Calculated properties

compound	space group	system	functional	density of states within about 0.4 eV of the Fermi level [states/eV per atom]	energy relative to the unstrained cell [meV/atom]	uniaxial stress, positive in tension [GPa]
CoNi4Si10 (cobalt nickel silicide)	No. 12	uniaxial strain ∥ [001]: -2%	r²SCAN	0.196	5.159	-6.368